Computed values

## Ga4TeSeS2 in #8
PET-OMAD-S+D3(BJ) (machine-learned potential) results
bulk modulus: 37 GPa

## MnVCo4Sn6 in #71
SevenNet-0 (machine-learned potential) results
volume: 18.1 Å³/atom

## Mg4Pt2Ag5Pd in #8
hybrid DFT (HSE06) results
theoretical band gap: 0.00 eV

## CaZn2Al2 in #139, V_Ca^× center, 25 atoms/cell
DFT (LDA) results
density of states within about 0.4 eV of the Fermi level: 0.392 states/eV per atom

## Rb2TeO2F4 in #12, (110)-oriented surface, 20.7 Å slab
vdW-DF3-opt1 results
electron affinity: 2.68 eV

## GaAlP2 in #166, (11-20)-oriented surface, 9.6 Å slab
DFT (LDA) results
ionization potential: 5.34 eV

## Fe5Pt2PdNi2 in #123, (110)-oriented surface, 3.7 Å slab
DFT (r2SCAN) results
magnetic moment: 1.86 μB/atom

## D019 Fe3Ge, Li_Ge center, 1-in-6 replacement
HSE03 results
remark: doubtful: the cells may differ in a second way, such as a distortion that only some of them made, so their differences needn't come from the stated change
density of states within about 0.4 eV of the Fermi level: 0.393 states/eV per atom
spin polarisation near the Fermi level: -41.40 %
net spin moment of the cell: 51.96 μB
largest spin moment on one atom: 3.121 μB

## La2CuZnSi2 in P-6m2
optPBE-vdW results
density of states within about 0.2 eV of the Fermi level: 0.848 states/eV per atom

## RbK2LaI6 in #146, La_K^× center (site 2 of 2), 30-atom supercell, referenced to the pure elements
hybrid DFT (HSE06) results
remark: doubtful: it includes the strain energy of another functional's geometry
formation energy: 1.61 eV

## BaPdZn2 in #63, (001)-oriented surface, 15.1 Å slab
DFT (r2SCAN) results
work function: 3.43 eV

## ZnCdHg3STe4 in #8
MS-PBEl results
remark: doubtful: it includes the strain energy of another functional's geometry
formation energy: -0.30 eV/atom

## CaAu4Al8 in I4/mmm
MACE-MPA-0 (machine-learned potential) results
shear modulus (Hill average): 31.15 GPa
Young's modulus (Hill average): 84.53 GPa
elastic constant C11: 168.0 GPa
elastic constant C12: 72.55 GPa
elastic constant C13: 74.00 GPa
elastic constant C33: 120.7 GPa

## Mg2HgZn2Se5 in #119, I_Se center (next to 4 Mg), 1-in-25 replacement
hybrid DFT (HSE06) results
substitution energy: 1.88 eV

## Cs2AuBr7 in #139, (100)-oriented surface, 11.9 Å slab
BLYP results
electron affinity: 4.75 eV

## MgCu3Ga2 in #194, (10-10)-oriented surface, 7.2 Å slab
r2SCAN+rVV10 results
remark: doubtful: it includes the strain energy of another functional's geometry
surface energy: 1.57 J/m2